Formula; Space group; Case; Functional; Surface energy [J/m2]; lab value
zinc-blende gallium bismide; F-43m, cubic; (110)-oriented surface, 11.2 Å slab; PET-OMat-S (machine-learned potential); 0.31; -
Ag; Fm-3m; (111) surface, 16.8 Å film; PET-MAD-S 1.6 (machine-learned potential); 0.92; Ag (Fm-3m): mean surface energy 1.14 J/m² (crystal-vapor)
TiO2 (titanium(IV) oxide); Pnma, orthorhombic; (010)-oriented surface, 5.7 Å slab; PBE+U; 0.32; TiO2 (rutile, P42/mnm): mean surface energy 2.2 J/m² (anhydrous surface)
Hg2ZnS2Se; P3m1, trigonal; (11-20)-oriented surface, 6.2 Å slab; MACE-MPA-0 (machine-learned potential); 0.16; -